DFT results

We ran r2SCAN+rVV10 shifted to the HSE06 gap on SrCdIn2Cl6 (space group P4mm) and found that its refractive index at long wavelengths is 1.86, its electronic permittivity is 3.44, its refractive index at 589 nm is 1.91, its birefringence at long wavelengths is 0.024, its birefringence at 589 nm is 0.025 and its Abbe number is 22.